Calculated properties

Calculations on C_N (site 6 of 6) in YGa4AlN6 [P3m1] (doped with 16.7% carbon) with PW91 (remark: doubtful) yield a net magnetic moment of the simulation cell (spin only) of 0.097 Bohr magnetons and a largest single-site spin moment (m_max) of 0.013 Bohr magnetons.

Calculations on Ti_Sc (site 2 of 2) in YSc2In2N5 [I4mm] (doped with 25% titanium) with vdW-DF-C09 (remark: doubtful) yield a net magnetic moment of the simulation cell (spin only) of 0.255 Bohr magnetons and a largest single-site spin moment (m_max) of 0.149 Bohr magnetons.

Calculations on F_O (2-fold site) in α-Sr3P2O8 [R-3m] (doped with 3.12% fluorine) with r2SCAN yield a net magnetic moment of the simulation cell (spin only) of 1 Bohr magnetons and a largest single-site spin moment (m_max) of 0.312 Bohr magnetons.

Calculations on a neutral Cu-on-Hf antisite in Cu2ZnHfS4 [I-4] (32-atom cell) with LDA (remark: doubtful) yield a net magnetic moment of the simulation cell (spin only) of 0.000 Bohr magnetons and a largest single-site spin moment (m_max) of 0.000 Bohr magnetons.

With r2SCAN+rVV10, we obtain for In_Sn in ordered Sn0.5Ge0.5S2 [P3m1] (1 out of 4) a net magnetic moment of the simulation cell (spin only) of 0.992 Bohr magnetons and a largest single-site spin moment (m_max) of 0.093 Bohr magnetons.

With PBE, we obtain for La_Zr in ZrO2 [P42/nmc] (1 out of 8) a net magnetic moment of the simulation cell (spin only) of 0.997 Bohr magnetons and a largest single-site spin moment (m_max) of 0.081 Bohr magnetons.

With LDA, we obtain for neutral Vac_N (site 1 of 2) in beta-Ge3N4 [P63/m] (supercell size: 28 atoms) (remark: doubtful) a net magnetic moment of the simulation cell (spin only) of 0.372 Bohr magnetons and a largest single-site spin moment (m_max) of 0.113 Bohr magnetons.

With PBE+D3(BJ), we obtain for Sc substituting for Mo (site 2 of 3) in WMo3S8 [P1] (1 in 12) (remark: doubtful) a net magnetic moment of the simulation cell (spin only) of 0.418 Bohr magnetons and a largest single-site spin moment (m_max) of 0.051 Bohr magnetons.

With PBEsol, we obtain for Sn substituting for Al in calcite-type AlBO3 [R-3c] (1 in 8) a net magnetic moment of the simulation cell (spin only) of 1 Bohr magnetons and a largest single-site spin moment (m_max) of 0.202 Bohr magnetons.

With r2SCAN, we obtain for a neutral Sc vacancy (site 2 of 2) in YSc6InN8 [Cmmm] (32-atom cell) (remark: doubtful: the moment doesn't fit the electron count, so bands are partly filled on this k-mesh) a net magnetic moment of the simulation cell (spin only) of 2.832 Bohr magnetons and a largest single-site spin moment (m_max) of 0.295 Bohr magnetons.

Calculations on a neutral In vacancy in InGaN2 [P-4m2] (32-atom cell) with PBE yield a net magnetic moment of the simulation cell (spin only) of 3.001 Bohr magnetons and a largest single-site spin moment (m_max) of 0.430 Bohr magnetons.

With PBEsol, we obtain for Cl_S in Li3NbS4 [P-43m] (1 out of 16) a net magnetic moment of the simulation cell (spin only) of 0.998 Bohr magnetons and a largest single-site spin moment (m_max) of 0.530 Bohr magnetons.

Calculations on C_N (site 2 of 8) in Sn3GeSi2N8 [Pm] (doped with 6.25% carbon) with PBE yield a net magnetic moment of the simulation cell (spin only) of 1 Bohr magnetons and a largest single-site spin moment (m_max) of 0.910 Bohr magnetons.

With r2SCAN, we obtain for neutral Vac_Sr (next to 6 Te) in Sr3SeTe2 [P-6m2] (supercell size: 24 atoms) (remark: doubtful: the moment doesn't fit the electron count, so bands are partly filled on this k-mesh) a net magnetic moment of the simulation cell (spin only) of 1.778 Bohr magnetons and a largest single-site spin moment (m_max) of 0.147 Bohr magnetons.

Calculations on neutral Vac_N (next to 4 Al) in GaAlNP [P3m1] (biaxially strained by -1% in the (0001) plane (ordered-cell indices), supercell of 32 atoms) with LDA (remark: doubtful) yield a net magnetic moment of the simulation cell (spin only) of 0.330 Bohr magnetons and a largest single-site spin moment (m_max) of 0.016 Bohr magnetons.

Calculations on vanadium replacing Mo in Na2MoO4 [I41/amd] (1 out of 4) with r2SCAN yield a net magnetic moment of the simulation cell (spin only) of 1 Bohr magnetons and a largest single-site spin moment (m_max) of 0.236 Bohr magnetons.

Calculations on a neutral N vacancy (site 3 of 8) in GaAl7N8 [Pm] (32-atom cell) with r2SCAN (remark: doubtful) yield a net magnetic moment of the simulation cell (spin only) of 0.500 Bohr magnetons and a largest single-site spin moment (m_max) of 0.027 Bohr magnetons.

Calculations on As_Si in TiPtSi [Pnma] (doped with 25% arsenic) with LDA (remark: doubtful) yield a net magnetic moment of the simulation cell (spin only) of 0.123 Bohr magnetons and a largest single-site spin moment (m_max) of 0.030 Bohr magnetons.

Calculations on Fe_Ni in ilmenite NiTiO3 [R-3] (doped with 25% iron) with WC (remark: not the ground state) yield a net magnetic moment of the simulation cell (spin only) of 10 Bohr magnetons and a largest single-site spin moment (m_max) of 3.740 Bohr magnetons.

With HSE06, we obtain for Sb_Te in BiTeCl [P63mc] (25% Sb-doped, at a (0001) biaxial strain of +4.5% (ordered structure's axes)) (remark: doubtful) a net magnetic moment of the simulation cell (spin only) of 0.125 Bohr magnetons and a largest single-site spin moment (m_max) of 0.033 Bohr magnetons.

Calculations on Ti substituting for Sb (site 1 of 3) in a sheet of BiSb3Se6 (1 in 6) with r2SCAN yield a net magnetic moment of the simulation cell (spin only) of 1 Bohr magnetons and a largest single-site spin moment (m_max) of 0.880 Bohr magnetons.

With r2SCAN, we obtain for Se substituting for P in a sheet of PbPTe3 (1 in 6) a net magnetic moment of the simulation cell (spin only) of 1 Bohr magnetons and a largest single-site spin moment (m_max) of 0.129 Bohr magnetons.

Calculations on neutral Vac_P in Al3PAs2 [Cc] (supercell size: 36 atoms) with PBE (remark: doubtful: the moment doesn't fit the electron count, so bands are partly filled on this k-mesh) yield a net magnetic moment of the simulation cell (spin only) of 0.658 Bohr magnetons and a largest single-site spin moment (m_max) of 0.033 Bohr magnetons.

Calculations on Bi_Mo in ordered W0.5Mo0.5Te2 [P-3m1] (doped with 25% bismuth) with LDA (remark: doubtful) yield a net magnetic moment of the simulation cell (spin only) of 0.000 Bohr magnetons and a largest single-site spin moment (m_max) of 0.000 Bohr magnetons.